DFT results

| formula | space group | case | functional | result | experiment |
|---|---|---|---|---|---|
| GeSiO3 | Pm-3m | constrained to the GeTiO3 lattice | GW (G0W0@PBE) | onset of strong absorption (10 per μm) 3.802 eV; reflectance at 589 nm 19.63 %; refractive index at 589 nm 2.591; extinction coefficient at 589 nm 0.000; refractive index at 193 nm 2.126; extinction coefficient at 193 nm 2.190 | - |
| NaF5 | I41/amd | - | evGW0@PBEsol | onset of strong absorption (10 per μm) 2.160 eV; reflectance at 589 nm 44.53 %; refractive index at 589 nm 5.004; extinction coefficient at 589 nm 0.182; refractive index at 193 nm 0.394; extinction coefficient at 193 nm 0.303 | - |
| Pb2SrTe3 | P-3m1 | - | SCAN | onset of strong absorption (10 per μm) 2.022 eV; reflectance at 589 nm 47.04 %; refractive index at 589 nm 5.264; extinction coefficient at 589 nm 0.720; refractive index at 193 nm 0.875; extinction coefficient at 193 nm 1.281 | - |
| TiZrHf4N4O6 | Cm | - | HSE06 | onset of strong absorption (10 per μm) 3.811 eV; reflectance at 589 nm 16.00 %; refractive index at 589 nm 2.333; extinction coefficient at 589 nm 0.000; refractive index at 193 nm 2.534; extinction coefficient at 193 nm 1.082 | - |
| SrMgO4 | C2 | +0.5% biaxial strain in the (100) plane | HSE06 | onset of strong absorption (10 per μm) 5.641 eV; reflectance at 589 nm 6.602 %; refractive index at 589 nm 1.692; extinction coefficient at 589 nm 0.000; refractive index at 193 nm 1.938; extinction coefficient at 193 nm 0.213 | - |
| titanium dioxide (TiO2) | P63/mmc | - | HSE06 | onset of strong absorption (10 per μm) 5.112 eV; reflectance at 589 nm 6.714 %; refractive index at 589 nm 1.700; extinction coefficient at 589 nm 0.000; refractive index at 193 nm 1.707; extinction coefficient at 193 nm 0.997 | TiO2 (anatase, I41/amd): refractive index = 2.6 (at 589 nm, single listed index) |
| cubic potassium niobate | - | uniaxial ε_[001] = +3%, ε⊥ = 0 | r2SCAN | onset of strong absorption (10 per μm) 2.708 eV; reflectance at 589 nm 21.00 %; refractive index at 589 nm 2.692; extinction coefficient at 589 nm 0.000; refractive index at 193 nm 1.532 | unstrained KNbO3 (Amm2): refractive index = 2.21 (single crystal) |
| CaAg2SiS4 | Pmn21 | +3% biaxial strain parallel to (001) | HSE06 | onset of strong absorption (10 per μm) 4.043 eV; reflectance at 589 nm 16.20 %; refractive index at 589 nm 2.348; extinction coefficient at 589 nm 0.000; refractive index at 193 nm 2.286; extinction coefficient at 193 nm 1.329 | - |
| Zn2PbSrO2S2 | P3m1 | uniaxial ε_[11-20] = +2.4%, ε⊥ = 0 | DD-r²SCANH | onset of strong absorption (10 per μm) 4.405 eV; reflectance at 589 nm 15.84 %; refractive index at 589 nm 2.322; extinction coefficient at 589 nm 0.000; refractive index at 193 nm 2.680; extinction coefficient at 193 nm 1.169 | - |
| 4H-SnS2 | P63mc | +2% uniaxial strain along [11-20], other dimensions held | r2SCAN | onset of strong absorption (10 per μm) 3.035 eV; reflectance at 589 nm 24.20 %; refractive index at 589 nm 2.937; extinction coefficient at 589 nm 0.018; refractive index at 193 nm 2.455; extinction coefficient at 193 nm 2.269 | unstrained SnS2 (P-3m1): refractive index = 2.85 (at 589 nm, middle principal value) |
| MgAsP | C222 | +1.5% [001]/[010] shear strain | DSH | onset of strong absorption (10 per μm) 2.749 eV; reflectance at 589 nm 29.60 %; refractive index at 589 nm 3.386; extinction coefficient at 589 nm 0.056; refractive index at 193 nm 1.912; extinction coefficient at 193 nm 2.418 | - |
| RbMgBiCl6 | P312 | at 1.5 GPa | HSE06 | onset of strong absorption (10 per μm) 5.142 eV; reflectance at 589 nm 8.370 %; refractive index at 589 nm 1.814; extinction coefficient at 589 nm 0.000; refractive index at 193 nm 2.384; extinction coefficient at 193 nm 0.757 | - |